With DFT (r2SCAN), we obtain for Maddrell's salt (NaPO3) a Na extraction potential at the weakest-binding occupied site of 5.98 V, an effective volume of the most weakly bound Na atom of 1.9 Å3, a binding energy of the most weakly bound Na atom of 5.98 eV, a M_tot(cell with one Na atom removed) − M_tot(pristine cell) of 1 μ_B and a Na deintercalation onset voltage of 5.98 V.

Calculations on Na3Ga(PO4)2 in P-1 with DFT (r2SCAN) yield a Na extraction potential at the weakest-binding occupied site of 4.84 V, an effective volume of the most weakly bound Na atom of -1.0 Å3, a binding energy of the most weakly bound Na atom of 4.84 eV, a M_tot(cell with one Na atom removed) − M_tot(pristine cell) of 1 μ_B and a Na deintercalation onset voltage of 4.84 V.